r2SCAN predicts that orthorhombic AlGa$_{2}$Ti$_{3}$ (Cmmm) has an E$_{form}$ of -0.50 eV atom⁻¹.

r2SCAN predicts that orthorhombic Ni$_{7}$Pr$_{2}$P$_{4}$ (Pmn2$_{1}$) has an E$_{form}$ of -0.87 eV atom⁻¹.

r2SCAN gives monoclinic Cu$_{2}$Pd$_{6}$V (C2/m) an E$_{form}$ of -0.16 eV atom⁻¹.

r2SCAN+rVV10 predicts that K5CuAs2 (P63/mmc) has an E$_{form}$ of -0.46 eV atom⁻¹.

r2SCAN predicts that orthorhombic In$_{2}$Au$_{9}$Ca$_{3}$ (Immm) has an E$_{form}$ of -0.57 eV atom⁻¹.

r2SCAN+rVV10 gives tetragonal YLa$_{2}$As$_{3}$ (I4/mmm) an E$_{form}$ of -1.80 eV atom⁻¹.

r2SCAN predicts that orthorhombic RhBaAs$_{2}$ (Cmcm) has an E$_{form}$ of -0.92 eV atom⁻¹.

r2SCAN gives cubic TlPtZrLi (F$\bar{4}$3m) an E$_{form}$ of -0.65 eV atom⁻¹.